crystal  symmetry  functional  remark  result
ordered Ta0.75Nb0.25As0.25P0.75  Cm  PET-OMat-S (machine-learned potential)  -  K0 195 GPa
CdMg2Se2Te  Cmc2_1  r²SCAN  without LO-TO splitting  highest Γ-point phonon frequency 290 cm-1